Calculated properties

compound, symmetry, case, theory, remark, result
AgGa5Se8, P-42m, -, r2SCAN+rVV10, -, cell volume per atom 24.5 Å³ per atom
Hf3Ba4S10, I4/mmm, -, G0W0 with the Wannier-Mott model (from r2SCAN), with the binding by the Wannier-Mott model, lowest direct excitonic transition energy from G₀W₀ and the Bethe–Salpeter equation 2.11 eV
Sr2Sb2S5, Pca21, -, r2SCAN+rVV10, -, total magnetic moment per atom 0.00 μB/atom
ZnS2O6F2, P-3, -, r2SCAN, -, ΔHf -1.65 eV atom⁻¹
Ni3IrSi4, P21/m, -, RPBE, on (012), double-layer capacitance (RPBE) 15.7 μF/cm²; potential of zero charge (RPBE) -0.06 V
Heusler AlPd2Sc, -, (110) slab, r2SCAN, -, surface formation energy 1.37 J m⁻²
CdHgMg2Se4, I-42m, "(110) slab, atoms: as cut", band alignment in G0W0 (on r2SCAN's bands), from the mean of two faces 0.9 eV apart, IP (G0W0) 6.31 eV; G0W0 electron affinity 3.93 eV
BiSr2H, P4/nmm, -, r2SCAN+rVV10, -, total magnetic moment per atom 0.00 μB/atom
Mn15Ni16Zn, Fm-3m, (110) surface, r2SCAN, -, surface formation energy 2.03 J m⁻²
ScGe2, Cmcm, (111) slab, r2SCAN, -, "molecular NH3 adsorption energy (DFT, r2SCAN) -1.03 eV"
Al4Sb3As, P-43m, -, r2SCAN+rVV10, -, mass per unit volume 4.14 g/cm^3; decomposition energy (negative if stable) 25 meV atom⁻¹; cohesive energy (E_coh) 3.61 eV atom⁻¹
Cs3NaTe4, Immm, (112) surface, r2SCAN+rVV10, -, surface formation energy 0.24 J m⁻²
Al3Co2, I4/mmm, -, r2SCAN, -, ΔE for the lowest-energy site swap of two unlike atoms 1.93 eV
Fe9Al15O32, C2/m, -, r2SCAN, -, cell volume per atom 9.7 Å³ per atom
AuTi7C16O48, P-1, -, r2SCAN, -, mass per unit volume 3.03 g/cm^3; decomposition energy (negative if stable) 69 meV atom⁻¹; cohesive energy (E_coh) 5.91 eV atom⁻¹
orthorhombic perovskite GaYO3, -, -, HSE06, -, ΔHf -2.84 eV atom⁻¹